Computed values

When orthorhombic Co-Ni compound Co3Ni4 (space group Immm, no. 71) is calculated with r2SCAN, the K0 is 223 GPa.

When tetragonal gallium tungsten nitride Ga2WN4 (space group P4122, no. 91) is calculated with r2SCAN, the magnetic moment is 0.00 μ_B/atom.

We ran r2SCAN on tetragonal Fe3 Ge2 Sc2 Si3 (space group P4/mnc, no. 128) (remark: the magnetic order is undecided) and found that its magnetic moment is 0.00 μ_B/atom.

We ran r2SCAN on monoclinic strontium nickel carbide SrNiC (space group C2/m, no. 12) and found that its formation energy per atom is -0.11 eV atom⁻¹.

We ran HSE06 on rhombohedral Ca3 P1 Sb1 (space group R3c, no. 161) and found that its calculated Eg^dir is 2.00 eV.

We ran r²SCAN+rVV10 on hexagonal barium tin antimonide BaSn2Sb2 (space group P63/mmc, no. 194) and found that its formation energy per atom is -0.52 eV atom⁻¹.

We ran r2SCAN on the (101) surface of Zr2O2Te (space group I4/mmm) and found that its surface energy γ is 0.99 J m⁻².

When tetragonal chromium ruthenium oxide CrRuO4 (space group I41md, no. 109) is calculated with r²SCAN+U, the K0 is 218 GPa.

When rhombohedral Ba3 Ca4 Gd3 Lu3 Ni1 Te12 (space group R3, no. 146) is calculated with r2SCAN (remark: the magnetic order is undecided), the maximum magnetic moment on an individual atom is 7.07 μB, the saturation magnetization is 0.09 T and the ferromagnetic stabilization energy relative to the lowest competing magnetic order is -16 meV per magnetic atom.

We ran r2SCAN on rhombohedral Mn-Ga compound Mn4Ga (space group R-3m, no. 166) and found that its average volume per atom is 14.6 Å³ per atom.

We ran r2SCAN on monoclinic As1 Ba1 N1 Sn2 (space group C2/c, no. 15) and found that its magnetic moment is 0.00 μ_B/atom.

When the (011) surface of LiGaI4 (space group P21/c) is calculated with r²SCAN+rVV10, the valence band maximum below the vacuum level is 6.60 eV.

We ran r²SCAN+rVV10 on orthorhombic zinc tin oxide Zn3SnO5 (space group Pmma, no. 51) and found that its mass per unit volume is 6.27 g/cm³, its decomposition energy (negative if stable) is 19 meV/atom and its cohesive energy is 4.27 eV atom⁻¹.

We ran r2SCAN on KYGe2 (space group Cmcm) (no spin) and found that its mass per unit volume is 3.98 g/cm³, its cohesive energy is 3.69 eV atom⁻¹ and its density of states at the Fermi level is 0.719 per eV per atom.

We ran r2SCAN on cubic lanthanum iron antimonide LaFe4Sb12 (space group Im-3, no. 204) and found that its maximum magnetic moment on an individual atom is 1.13 μB, its saturation magnetization is 0.00 T, its modulus of the electron spin polarization P(EF) is 0.00 % and its ferromagnetic stabilization energy relative to the lowest competing magnetic order is -16 meV per magnetic atom.

We ran r2SCAN on orthorhombic barium molybdenum nitride Ba2MoN2 (space group Pnma, no. 62) and found that its magnetic moment is 0.00 μ_B/atom.